We ran DFT (r2SCAN) on CsKAg2ZrS4 (P2) and found that its ε∞ (isotropic average) is 4.299 and its zero-frequency electronic refractive index (directional average) is 2.074.